ordered Zr₀.₂₅Hf₀.₇₅Si (Pm), on the lattice of ZrTi3Si4
functional: LDA
density of states within about 0.2 eV of the Fermi level: 0.215 states/eV per atom